Fe6Ge2P (No. 189) was studied in r2SCAN meta-GGA, where its density of states within about 0.4 eV of the Fermi level equals 0.618 states/eV per atom, its spin polarisation near the Fermi level equals -53.18 % and its largest spin moment on one atom equals 2.499 μB.
NbV3O10 (No. 6) was studied in MS1 (remark: doubtful: it includes the strain energy of another functional's geometry), where its energy of mixing from V2O5 and Nb2O5 in the P21/m structure equals 13.77 meV/atom.